* cubic BaSrIn<sub>2</sub>O<sub>6</sub> [#225]: MACE-MPA-0 (machine-learned potential) (remark: doubtful: the cell and its end members may not have kept one structure) mixing energy relative to BaInO<sub>3</sub> and SrInO<sub>3</sub> in the Pm-3m structure 2.999 meV per atom